Calculated properties

We ran hybrid DFT (HSE06) on a defect pair of zirconium on the aluminum site and calcium on the aluminum site (Zr_Al–Ca_Al) in alpha-Al₂O₃ (global-minimum configuration found for each charge state) (remark: the supercell may bias an open shell's anisotropy; not checked against measurements) and found that its ε(0/-1) − E_VBM at ΔV/V = -1.5% (hydrostatic) is 6.644 eV, its ε(0/-1) − E_VBM at ΔV/V = +1.5% (hydrostatic) is 6.524 eV, its ε(0/-1) − E_VBM at -2% biaxial (001) strain is 6.717 eV, its ε(0/-1) − E_VBM at +2% biaxial (001) strain is 6.225 eV, its defect level E(0/-1) − E_v in the most stable orientation, uniaxially stressed along [100] to -1% strain is 6.603 eV and its defect level E(0/-1) − E_v in the most stable orientation, uniaxially stressed along [100] to +1% strain is 6.519 eV.